DFT results

## Rb3Cu8Se6 [C2/m, no. 12], relaxed using the r2SCAN functional, b the shortest axis and a the longest
LAK + Boltzmann transport with a constant mean free path results
remark: not checked against measurements
three-axis average of the transverse orbital MR at a field-mean free path product of 100 T nm: 2.5 %
three-axis average of the transverse orbital MR at a field-mean free path product of 1000 T nm: 58 %
three-axis-averaged longitudinal orbital magnetoresistance at Bλ = 100 T·nm: 2.2 %
three-axis-averaged longitudinal orbital magnetoresistance at Bλ = 1000 T·nm: 42 %